Rb₄SSe (space group P4/mmm) (biaxially strained by +0.5% in the (001) plane) was studied in DFT-PBEsol, where its lowest optical phonon at the zone centre (negative if imaginary) equals 47.67 cm⁻¹, its mean electronic relative permittivity equals 3.338, its long-wavelength refractive index (mean over directions) equals 1.827 and its birefringence (extraordinary less ordinary index) equals 0.000.